At the r2SCAN+rVV10 level, TlYCl6 in R-3 shows an energy of formation of -1.8 eV per atom.
At the DFT-r2SCAN level, AgSn$_{3}$Y in Pbcm, orthorhombic shows an energy of formation of -0.3 eV per atom.
According to DFT-r2SCAN, Al$_{3}$Ir$_{2}$Rh in P4/mmm, tetragonal has an energy of formation of -1.1 eV per atom.
At the DFT-r2SCAN level, GaIrNi in P3m1, trigonal shows an energy of formation of -0.3 eV per atom.
At the DFT-r2SCAN level, AgGa$_{2}$Zr$_{2}$ in P4/mbm, tetragonal shows an energy of formation of -0.5 eV per atom.
At the r2SCAN+rVV10 level, Na4DySc3Te8 in R-3m shows an energy of formation of -1.4 eV per atom.
According to DFT-r2SCAN, weberite-type Dy$_{3}$O$_{7}$Ta in C222$_{1}$, orthorhombic has an energy of formation of -3.7 eV per atom.
At the DFT-r2SCAN level, Fe2Rh6Pt in C2/m shows an energy of formation of -0.1 eV per atom.
According to DFT-r2SCAN, BaF in Fddd, orthorhombic has an energy of formation of -3.1 eV per atom.
At the r2SCAN+rVV10 level, PdPt$_{2}$Se$_{6}$ in P$\bar{3}$1m, trigonal shows an energy of formation of -0.4 eV per atom.
According to DFT-r2SCAN, Ag$_{7}$Ga$_{2}$In$_{2}$ in C2/m, monoclinic has an energy of formation of 0.0 eV per atom.
According to DFT-r2SCAN, Al$_{4}$CrFe$_{7}$ in P$\bar{3}$m1, trigonal has an energy of formation of -0.1 eV per atom.